{"compound": "monoclinic NiLa2GeO6", "space_group": "C2/m, monoclinic", "method": "r2SCAN+U", "Bader partial charge averaged over La sites [e]": 2.16, "Bader partial charge averaged over Ni sites [e]": 1.34, "Bader partial charge averaged over Ge sites [e]": 2.52, "Bader partial charge averaged over O sites [e]": -1.36}
{"compound": "rhombohedral Zn2AgMgY4", "space_group": "R-3m, rhombohedral", "method": "r²SCAN", "Y 4d orbital occupancy per atom": 2.4, "normalized first moment of the occupied Y 4d projected density of states about E_F [eV]": -1.55, "Ag 4d orbital occupancy per atom": 9.7, "normalized first moment of the occupied Ag 4d projected density of states about E_F [eV]": -5.37, "Zn 3d orbital occupancy per atom": 9.9, "normalized first moment of the occupied Zn 3d projected density of states about E_F [eV]": -7.03}
{"compound": "Y4Pd12Al", "space_group": "Im-3m", "method": "r²SCAN", "principal component of the electric field gradient at the yttrium site [×10²¹ V/m²]": -0.51, "Y-site field-gradient asymmetry parameter": 0.00, "principal component of the electric field gradient at the aluminum site [×10²¹ V/m²]": 0.00}
{"compound": "monoclinic Ga3Zr2Sc4N3", "space_group": "C2/c, monoclinic", "method": "r²SCAN", "Sc-3d N(E_F) per eV per Sc atom": 0.51, "Zr-4d N(E_F) per eV per Zr atom": 0.71, "Ga-4s N(E_F) per eV per Ga atom": 0.027, "Ga-4p N(E_F) per eV per Ga atom": 0.23, "N-2p N(E_F) per eV per N atom": 0.042}
{"compound": "Ba3CaAu2", "space_group": "C2/m", "method": "r²SCAN", "mean atomic volume [A^3/atom]": 43}
{"compound": "orthorhombic Au3LaSr", "space_group": "Cmcm, orthorhombic", "method": "r²SCAN", "Re ε_r at 633 nm wavelength": -5.0, "ε″(633 nm)": 11}
{"compound": "triclinic In3AgSe5", "space_group": "P1, triclinic", "method": "r2SCAN+rVV10", "elastic constant C11 [GPa]": 45.7, "elastic constant C12 [GPa]": 30.7, "elastic constant C13 [GPa]": 29.3, "elastic constant C22 [GPa]": 61.6, "elastic constant C23 [GPa]": 20.8, "elastic constant C33 [GPa]": 51.1}
{"compound": "rhombohedral GaCoO3", "space_group": "R-3, rhombohedral", "method": "r2SCAN+U", "energy spacing of the two uppermost valence bands [eV]": 0.08}
{"compound": "orthorhombic Zn6Cu5Ru", "space_group": "Immm, orthorhombic", "method": "r²SCAN", "computed energy band gap [eV]": 0.0}
{"compound": "triclinic SnGa2FeO6", "space_group": "P1, triclinic", "method": "r2SCAN+U", "hole effective mass at 23° from the b axis [m_0]": 15, "hole eff. mass (9° from a) [m_0]": 30}
{"compound": "tetragonal TaTiN", "space_group": "P4/mmm, tetragonal", "method": "r²SCAN", "density of states at the Fermi level with spin-orbit coupling [per eV per atom]": 0.32, "cohesive energy E_c including the spin-orbit interaction [eV atom⁻¹]": 6.87}
{"compound": "orthorhombic ZnCaBaSb2", "space_group": "Cmc21, orthorhombic", "method": "r2SCAN+SOC", "valence-band spin-orbit splitting Δ_SO [eV]": 0.61, "spin splitting ΔE_VB [meV]": 28, "linear-in-k valence-band spin-splitting parameter [eV Å]": 0.24, "spin splitting of the conduction band [meV]": 0.00, "spin-splitting parameter α of the conduction band [eV Å]": 0.20}
{"compound": "SrInF5", "space_group": "C2/c", "method": "r2SCAN shifted to the HSE06 gap", "RI (long-wavelength limit)": 1.54, "clamped-ion dielectric permittivity ε(∞)": 2.37, "index of refraction at 589 nm": 1.55, "static electronic birefringence": 0.021, "birefringence Δn at 589 nm": 0.022, "Abbe number (ν_d)": 87}
{"compound": "monoclinic RbCO2N4", "space_group": "C2/c, monoclinic", "method": "r²SCAN", "m_h* (∥ b) [m_0]": 16, "m_h* normal to the bc plane [m_0]": 16, "hole mass parallel to the c-axis [m_0]": 48}
{"compound": "K2LaCeO4", "space_group": "P2/m", "method": "HSE06", "maximum magnitude of the atomic-sphere moment μ(Ce) [μ_B]": 0.93}
{"compound": "tetragonal AuTiZr2C", "space_group": "P4/mmm, tetragonal", "method": "r²SCAN", "Zr-4d N(E_F) per eV per Zr atom": 0.47, "Ti-3d N(E_F) per eV per Ti atom": 0.80, "Au-5d N(E_F) per eV per Au atom": 0.12, "C-2p N(E_F) per eV per C atom": 0.050}
{"compound": "C30H34P2S2", "space_group": "P1", "method": "r2SCAN+rVV10", "first-neighbor distance r(C–H) [Å]": 1.08, "minimum C–C interatomic distance [Å]": 1.36, "first-neighbor distance r(C–P) [Å]": 1.81, "first-neighbor distance r(P–S) [Å]": 1.95}
{"compound": "orthorhombic SO2ClF", "space_group": "Pca21, orthorhombic", "method": "r2SCAN+rVV10", "hole mass parallel to the c-axis [m_0]": 14, "m_h* (∥ b) [m_0]": 25, "hole effective mass along [100] [m_0]": 33}
{"compound": "monoclinic CdNa2Ge2Se6", "space_group": "Cc, monoclinic", "method": "r2SCAN+rVV10", "first-neighbor distance r(Ge–Se) [Å]": 2.30, "first-neighbor distance r(Cd–Se) [Å]": 2.63, "first-neighbor distance r(Na–Se) [Å]": 2.90}
{"compound": "tetragonal AlGaAu", "space_group": "P4/nmm, tetragonal", "method": "r²SCAN", "elastic constant C11 [GPa]": 141, "elastic constant C12 [GPa]": 67.3, "elastic constant C13 [GPa]": 90.2, "elastic constant C33 [GPa]": 132, "elastic constant C44 [GPa]": 36.1, "elastic constant C66 [GPa]": 21.6}
{"compound": "ZrMnRh4Zn2", "space_group": "P4/mmm", "method": "r²SCAN", "d ln μ/d ln V of the magnetic moment μ": 0.51, "bulk modulus B [GPa]": 187}
{"compound": "cubic BiRhBa3", "space_group": "Pm-3m, cubic", "method": "r2SCAN+rVV10", "first-neighbor distance r(Ba–Rh) [Å]": 2.89, "first-neighbor distance r(Ba–Bi) [Å]": 4.08}
{"compound": "tetragonal TlSb4F13", "space_group": "I-4, tetragonal", "method": "r²SCAN", "dE_g/dP [meV/GPa]": -47.2, "computed derivative of the band gap with respect to ln V [eV]": 1.02, "computed slope of the minimum direct gap vs. ln(V/V_0) [eV]": 0.88, "bulk modulus B [GPa]": 21.5}
{"compound": "orthorhombic Al2Rb4S5", "space_group": "Pna21, orthorhombic", "method": "r2SCAN+rVV10", "E_f [eV atom⁻¹]": -1.5}